First-principles data

## m-HfO₂, substitutional indium on the hafnium site complexed with substitutional titanium on the hafnium site, charge 0, spin 1/2, about C1 symmetry, nucleus: O with 1 Ti at 2.05 Å, 1 Hf at 2.21 Å and 1 In at 2.34 Å, with the most spin
DD-PBE0 on HSE06 geometries results
remark: a lower, rearranged state exists
isotropic ¹⁷O hyperfine coupling a: -44.9 MHz
axial ¹⁷O hyperfine coupling b (A∥ = a + 2b): -124 MHz
quadrupole coupling eQVzz/h of ¹⁷O: -14.1 MHz
net spin on the atom (in its Voronoi cell): 0.843 electrons

## IrSi (Pnma), substitutional calcium on the silicon site
PBEsol on r²SCAN geometries results
remark: not checked against measurements; may not be converged with the cell's size
solution energy (against bulk Ca and bulk Si): 2.85 eV

## water attack that cleaves the Ge–N bond of the oxidized germanium nitride surface model GeF₃-NHGe(OH)₃ in an aqueous medium, neat H₂O, associative path, 3 added explicit H₂O
ωB97M-V/SMD//B3LYP-D4 results
remark: this method missed its lab check
electronic energy of the reactant complex relative to the separated reactants: -44.7 kJ/mol
electronic energy of the first intermediate relative to the separated reactants (adduct): -82.9 kJ/mol
electronic energy of the second transition state relative to the separated reactants (H transfer): -79.1 kJ/mol
electronic energy of the second intermediate relative to the separated reactants (adduct): -93.1 kJ/mol
electronic energy of the third transition state relative to the separated reactants (H transfer): -82.0 kJ/mol
electronic energy of the third intermediate relative to the separated reactants (adduct): -108.7 kJ/mol

## adsorbed CH₃CH₂CH₂CH₃ on Al-terminated Ni₂Al₃(101̄1)
optB88-vdW//rev-vdW-DF2 results
remark: the same calculation in rev-vdW-DF2 missed its lab check
adsorption energy (negative if bound): -0.47 eV
formation energy (against CH4(g) and H2(g)): 1.49 eV